First-principles data

HSE06 (relaxed in HSE06) predicts that Cl on O's site in amorphous InGaZnO4 (cooled at 270 K/ps) (at an O site originally bonded to Zn at 1.89 Å, Zn at 1.95 Å, Zn at 2.10 Å, In at 2.17 Å) (remark: a learned potential made the glass; not checked against measurements; one site in one model; includes a lasting rearrangement of the glass) has a V_O filling energy per ½Cl2 (charge 0 vacant, +1 occupied, ε_F at the CBM, negative if energy is released) of -2.39 eV and a V_O filling energy per ½Cl2 (charge +2 vacant, +1 occupied, ε_F at the CBM, negative if energy is released) of -3.10 eV.